First-principles data

Task: estimate the DD-PBE0 on HSE06 geometries result for a C–N defect pair (C<sub>B</sub>–N<sub>B</sub>) in h-BN in P6<sub>3</sub>/mmc (at the measured lattice, charge 0, spin 1/2, about C1 symmetry, nucleus: B with 3 N at 1.45 to 1.47 Å, 2.49 Å from the atom with the most spin).
Answer: isotropic ¹¹B hyperfine coupling a 12.2 MHz, axial ¹¹B hyperfine coupling b (A∥ = a + 2b) 2.30 MHz, quadrupole coupling eQVzz/h of ¹¹B 3.49 MHz and net spin on the atom (in its Voronoi cell) 0.031 electrons

Task: estimate the optB88-vdW//rev-vdW-DF2 result for the surface reaction CH<sub>2</sub>NH<sub>2</sub>_ads → CH<sub>2</sub>NH_ads + H_ads on Ti<sub>5</sub>Si<sub>3</sub>(0001), Si/Ti termination (remark: the same calculation in rev-vdW-DF2 missed its lab check; the program warned about an electronic state).
Answer: activation barrier from the adsorbed reactant 1.29 eV

Q: What does ωB97M-V/SMD//B3LYP-D4 give for the reaction of HOCl with GeH(SiH<sub>3</sub>)<sub>3</sub> in water to give HCl and Ge(OH)(SiH<sub>3</sub>)<sub>3</sub> (in pure water, 1 M undissociated molecules, continuum solvation only) (remark: checked against only a few measurements)?
A: The Gibbs energy of reaction at 25 °C is -255.5 kJ/mol and the electronic energy of reaction is -261.8 kJ/mol.

Q: What does r²SCAN give for Pd at the bcc Mo Σ13 (431)[-111] symmetric tilt boundary (Mo substitutional site, 2.3 Å off the boundary plane, 1 solute/1.01 nm²) (remark: this method missed its lab check)?
A: The segregation energy from a substitutional site in bulk Mo (negative if bound) is -0.55 eV.

Q: What does r2SCAN molecular dynamics give for the recoil ejection of Ti from the surface of initially bare TiN(100), with N replaced by O at 2.8 per nm² (outward kick perpendicular to the surface on the Ti atom (3 Ti-N plus 2 Ti-O surface bonds, 0.22 Å below the top atom), 0.71 nm² supercell at 0 K, one trajectory after 8.224 eV recoil)?
A: The rise of the Ti (at 9.3 fs) is 0.52 Å, the rise of the Ti (at 19.67 fs) is 1.06 Å, the rise of the Ti (at 29.48 fs) is 1.50 Å, the rise of the Ti (at 43.69 fs) is 2.03 Å, the rise of the Ti (at 60.44 fs) is 2.52 Å and the rise of the Ti (at 82.9 fs) is 3.04 Å.

Task: estimate the r2SCAN on HSE06 geometries result for a Cd–Ga defect pair (Cd<sub>Ga</sub>–Ga<sub>i</sub>) in α-GaN (charge +1, spin 1/2, about Cs symmetry, nucleus: N with 4 Ga at 1.93 to 1.99 Å, 1.93 Å from the atom with the most spin) (remark: this charge is never the stable one).
Answer: quadrupole coupling eQVzz/h of ¹⁴N -1.45 MHz and net spin on the atom (in its Voronoi cell) 0.078 electrons

Task: estimate the r2SCAN+rVV10 result for an adsorbed Ru monomer on Pt(111) stretched biaxially by 1.5% (remark: not checked against measurements; the slab's magnetism may be an artefact).
Answer: hopping diffusion barrier in the easiest direction 0.335 eV

Task: estimate the transition-state theory on ωB97M-V//r2SCAN+rVV10 result for the ligand transfer F* + SOCl2 → Cl* + SOFCl, which hands Cl to a top Si atom (originally bonded to 3 N and 1 F) on β-Si<sub>3</sub>N<sub>4</sub>(0001) slab whose surface carries 6.0 F atoms and 6.0 NH species per nm² (A = 1.50 nm² per surface cell) (remark: r2SCAN+rVV10 missed its lab check on barriers; a lower path may exist).
Answer: log10 of the rate of crossing the barrier in s⁻¹ (from the gas at 1 Torr, per free site, 150 °C) -28.2, log10 of the rate of crossing the barrier in s⁻¹ (from the gas at 1 Torr, per free site, 250 °C) -22.7, log10 of the rate of crossing the barrier in s⁻¹ (from the gas at 1 Torr, per free site, 350 °C) -18.9, log10 of the rate constant of crossing the barrier in s⁻¹ (from the adsorbed state, 150 °C) -22.0, log10 of the rate constant of crossing the barrier in s⁻¹ (from the adsorbed state, 250 °C) -15.5 and log10 of the rate constant of crossing the barrier in s⁻¹ (from the adsorbed state, 350 °C) -11.1